Computed values

DFT (r2SCAN) predicts that CaNiSn [Pnma] has a calculated band gap of 0.00 eV.

DFT (r2SCAN) predicts that rhombohedral Lu<sub>2</sub>O<sub>2</sub>IBr [R-3m] has a density-of-states mass of the electrons of 2.68 mₑ, an electron mass in the lightest direction of 0.87 mₑ, an electron mass in the heaviest direction of 5.86 mₑ, an electrons' distance to the next band at their edge of 0.40 eV, a density-of-states mass of the holes of 1.90 mₑ and a hole mass in the lightest direction of 0.62 mₑ.

r²SCAN+rVV10 predicts that tetragonal KGe<sub>2</sub>I<sub>5</sub> [I4/mcm] has a volume of 36.5 Å³/atom.

a learned potential predicts that tetragonal LiSrAuSnP [P4/nmm] (pair: Au Li) has a cost of the cheapest exchange of two atoms by a learned potential of 0.68 eV and a height of the lowest other order in a small cell by a learned potential of 70 meV per atom.